Calculated properties

Crystal  Space group  System  Method  Remark  Result
ordered AlAs₀.₄Sb₀.₆  R3m, #160  -  optB88-vdW  doubtful: it includes the strain energy of another functional's geometry  formation energy from the elements -0.34 eV/atom
BaSrS2O6  R-3  -  HISS  -  effective mass of electrons 1.53 m₀
YAuTe₂  R3̄m, #166  -  PET-OMat-S (machine-learned potential)  -  Voigt–Reuss–Hill shear modulus 6.57 GPa; Hill-averaged Young's modulus 18.55 GPa; c11 36.47 GPa; c12 19.45 GPa; c13 35.98 GPa; c33 126.4 GPa
In₂B₄As₃Sb₃  P3m1, #156  -  r2SCAN+SOC  -  formation energy from the elements 0.20 eV/atom
Mg6S5  C2/m  -  HSE  -  calculated smallest direct gap 1.937 eV
CaIrGe₂  R3̄m, #166  -  GGA-PBEsol  -  formation energy from the elements -0.55 eV/atom
BaCaSe2  P63/mmc  on the lattice of BaCaS2  HSE  -  softest optical mode frequency at q = 0 (negative if unstable) 64.77 cm⁻¹
MgGaAlSe2Te2  C2  -  r²SCAN  -  total (electronic + ionic) dielectric constant 8.9
Ag₂ZnSiS₂Te₂  Fmm2, #42  -  r²SCAN  -  volume per atom 25.2 Å3/atom
OsBi₂  Pnnm, #58  -  LAK  -  volume per atom 25.6 Å3/atom
LaFBr₂  P6₃/mmc, #194  uniaxial strain ∥ [112̄0]: +1.5%, transverse dimensions constant  PBEsol+D3(BJ)  doubtful: it relaxed to a cell whose proportions differ from the given one's by over 8%  calculated smallest direct gap 3.387 eV
Sn₃SeS  Cmcm, #63  -  r²SCAN  -  DOS within ~0.2 eV of EF 0.312 states/eV per atom